HISS predicts that the (001) surface of EuIrSn2 (space group Cmcm) (11.2 Å film) has a net magnetic moment of 1.8 μB/atom. HSE06 gives a Zr2NbPd(110) slab (space group P4/mmm) (4.7 Å thick film) (remark: doubtful) a density of states within about 0.2 eV of the Fermi level of 0.820 states/eV per atom. PBEsol predicts that Ta3V2Mo3 (space group Immm) (remark: without LO-TO splitting) has a highest zone-center phonon frequency of 282 cm-1. PET-OMat-S (machine-learned potential) gives the (11-20) surface of SrCaAu2Sn2 (space group P-3m1) (9.6 Å film) a surface energy of 0.7 J/m2.